r2SCAN meta-GGA gives UAg2F6 [P-62m, #189] (remark: doubtful) a Debye temperature from elastic constants of 191.6 K. B3PW91 gives high-temperature hexagonal barium monoaluminate (under uniaxial strain of +2.4% in the [0001] direction) a theoretical band-gap energy of 5.99 eV. Experimentally, unstrained BaAl2O4 (P63) has a band gap of 5.8 eV (approximate). r2SCAN+D3(BJ) predicts that hexaiodobenzene (C6I6) (under biaxial strain of -1.5% in the (001) plane) has a m_e* of 0.63 m_0. HSE06 hybrid DFT gives Ta3B2 [P4/mbm, #127] a bulk modulus B of 277 GPa. r2SCAN+rVV10 gives TaZnPd6 [P-6m2] an enthalpy of formation of -0.43 eV atom⁻¹. r2SCAN meta-GGA gives Sr2SiS4 [Ama2] an orientationally averaged effective hole mass (harmonic average) of 1.486 m_0. r2SCAN meta-GGA gives HfCo2NiO6 [R3, #146] (under biaxial strain of +2.4% in the (0001) plane) a net magnetic moment μ of 0.20 μB per atom. r2SCAN meta-GGA predicts that Ni6FeCo2 [C2/m, #12] has a net magnetic moment μ of 1.20 μB per atom. PET-OMat-S (machine-learned potential) gives Au2Ge [Fm-3m, #225] a G_Hill of 26.53 GPa, an aggregate Young's modulus Y (VRH) of 72.67 GPa, a single-crystal elastic constant C11 of 125.3 GPa, a single-crystal elastic constant C12 of 76.57 GPa, a single-crystal elastic constant C44 of 28.07 GPa and a Poisson's ratio (Hill) of 0.369. HSE06 hybrid DFT gives Ni3CoSe4 [P-43m, #215] (under biaxial strain of -0.5% in the (110) plane) (remark: doubtful) a max. atomic spin moment m_s of 2.184 μB. r2SCAN meta-GGA gives Mg3AuRh4 [P4/mmm, #123] a ρ_calc of 9.449 g/cm3, a mean nearest-neighbour distance of 2.676 Å, an a of 4.391 Å, a lattice parameter c of 6.210 Å and an average distance from the Mg site to its 8 nearest neighbors of 2.680 Å. r2SCAN meta-GGA predicts that Sn2AuCuLa [I-4m2, #119] has an electronic DOS in a window of about ±0.2 eV centered on the Fermi energy of 0.285 states/eV per atom.